Calculated properties

crystal & space group & system & experiment & functional & remark & result \\
\hline
Li$_2$GeO$_3$ & Cmc2$_1$, no. 36 & (100) slab, thickness t = 9.6 Å & - & RPBE & - & E$_{vac}$ − E$_{CBM}$ 2.14 eV \\
ordered MgGe$_{0.5}$Si$_{0.5}$O$_3$ & R3, no. 146 & neutral O vacancy defect (site 1 of 2), supercell size: 40 atoms & - & DFT (PBEsol) & - & mean outward NN displacement Δr around the defect -0.015 angstrom; displacement d$_{max}$ of the most displaced host atom 0.226 angstrom \\
ferroelectric LiNbO3 & R3c & (11-20) surface, 7.6 Å film & - & DFT (LDA) & - & mean nearest-neighbour distance 1.872 angstrom; film thickness (nucleus to nucleus) 7.721 angstrom; min. internuclear distance 1.757 angstrom \\
EuGe2-type BaSi$_2$ & - & (11$\bar{2}$0) slab, thickness t = 6.1 Å & - & DFT (PBE) & - & work function φ 3.13 eV \\
WSeTe & P$\bar{3}$m1, no. 164 & 2D form, 3-layer-thick film & - & HSE06@PBE & doubtful & VBM depth below vacuum 4.92 eV \\
Nb$_8$CN$_7$ & P$\bar{3}$m1, no. 164 & neutral interstitial B atom, supercell size: 32 atoms & - & DFT (PBE) & - & electronic DOS in a window of about ±0.4 eV centered on the Fermi energy 0.269 states/eV per atom \\
Zn6P3IBr2 & P31m & - & - & DFT (r2SCAN) & - & atomic volume 24.8 A^3/atom \\
ordered In$_{0.5}$Al$_{0.5}$Sb & R3m, no. 160 & - & - & DFT (LDA) & - & unit-cell parameter a 4.450 angstrom; cell length c 21.79 angstrom; volumetric mass density 5.136 g/cm^3; mean nearest-neighbour distance 2.688 angstrom; min. internuclear distance 2.648 angstrom \\
6H-ZnS & P6$_3$mc, no. 186 & (10$\bar{1}$0) slab, thickness t = 10.9 Å & - & DFT (LDA) & - & specific surface energy 1.03 J/m² \\
ordered HfTa$_{1.5}$Nb$_{0.5}$C$_3$ & P2/m, no. 10 & - & - & DFT (r2SCAN) & - & unit-cell parameter a 5.536 angstrom; lattice parameter b 3.198 angstrom; cell length c 7.821 angstrom \\
CuSrSb & P6$_3$/mmc, no. 194 & Sc-for-Sr substitution, dopant: Sc, 25% & - & DFT (PBEsol) & - & electronic DOS in a window of about ±0.4 eV centered on the Fermi energy 0.325 states/eV per atom \\
2H beta-GaSe & - & 2D form, 3-layer-thick film & GaSe (phase not stated): electron affinity 3.35 eV & PBEsol+D3(BJ) & - & E$_{vac}$ − E$_{CBM}$ 3.89 eV \\
Ni$_6$ScC$_2$Te$_2$ & Pm, no. 6 & - & - & DFT (PBE) & doubtful: it includes the strain energy of another functional's geometry & formation energy per atom -0.04 eV/atom \\
BN & P$\bar{6}$m2, no. 187 & 2D form, 4-layer-thick film & BN (cubic, F-43m): electron affinity -0.3 eV & DFT (r2SCAN) & doubtful & E$_{vac}$ − E$_{CBM}$ 1.20 eV \\
ordered In$_{0.5}$Al$_{0.5}$N & I$\bar{4}$2d, no. 122 & (110) slab, thickness t = 5.0 Å & In0.5Al0.5N (alloy, wurtzite, P63mc): optical gap 2.56 eV (film, sputtered on sapphire, degenerate n-type 10^20-10^21 cm-3, Burstein-Moss shifted) & DFT (PBEsol) & - & theoretical E$_g$ (direct) 0.684 eV \\
NbTaMgO$_6$ & P4$_2$nm, no. 102 & (100) slab, thickness t = 7.2 Å & - & DFT (PBE) & - & specific surface energy 0.90 J/m² \\
ordered Cs$_{0.75}$Rb$_{0.25}$Br$_{0.5}$I$_{0.5}$ & R$\bar{3}$m, no. 166 & Te-for-I substitution, 1 out of 8 & - & DFT (PBE) & doubtful: it includes the strain energy of another functional's geometry & ΔE$_{sub}$ 2.59 eV \\
ordered Al$_{0.5}$In$_{0.5}$P & P$\bar{4}$m2, no. 115 & - & - & DFT (PBEsol) & - & VRH shear modulus G 38.14 GPa; Young's modulus (Voigt–Reuss–Hill average) 98.24 GPa; mixing enthalpy with respect to F$\bar{4}$3m AlP and F$\bar{4}$3m InP 10.25 meV per atom; Hill-averaged Poisson ratio 0.288; speed of sound (longitudinal, polycrystalline) 5.867 km s⁻¹; polycrystalline shear wave velocity 3.202 km s⁻¹ \\
AlScY$_2$O$_6$ & P$\bar{6}$m2, no. 187 & (11$\bar{2}$0) slab, thickness t = 3.5 Å & - & DFT (PBEsol) & - & VBM depth below vacuum 5.92 eV \\
Al$_2$NP & R3m, no. 160 & neutral interstitial Li atom, biaxially strained by +0.75% in the (0001) plane (ordered-cell indices), supercell of 28 atoms, chemical potentials of the pure elements & - & DFT (r2SCAN) & doubtful: it includes the strain energy of another functional's geometry & formation enthalpy 0.04 eV \\
ordered Ta$_{0.25}$Nb$_{0.75}$As$_{0.25}$P$_{0.75}$ & Cm, no. 8 & - & - & r²SCAN+D3(BJ)-ATM & - & electronic DOS in a window of about ±0.4 eV centered on the Fermi energy 0.208 states/eV per atom \\
Cu$_2$ScN$_2$I & P$\bar{6}$m2, no. 187 & neutral Cu vacancy defect, 24-atom host supercell, chemical potentials taken from the elemental phases & - & DFT (PBEsol) & - & formation enthalpy 1.06 eV \\
ordered BeAl$_{1.5}$Ga$_{0.5}$O$_4$ & Pm, no. 6 & neutral Al vacancy defect (site 1 of 3), supercell size: 42 atoms & - & DFT (PBE) & - & net spin magnetic moment per cell 3 Bohr magnetons; largest atomic spin magnetic moment 0.780 Bohr magnetons \\
ordered Ta$_{0.5}$Nb$_{0.5}$Al$_3$ & Cmmm, no. 65 & W-for-Nb substitution, -0.75% (010) epitaxial strain ({001} in tetragonal indexing), dopant fraction 1/4 & - & DFT (PBEsol) & - & electronic DOS in a window of about ±0.4 eV centered on the Fermi energy 0.183 states/eV per atom \\